SnGeSe2 [Pmc21]
functional: optB86b-vdW
E$_{form}$: -0.4 eV per atom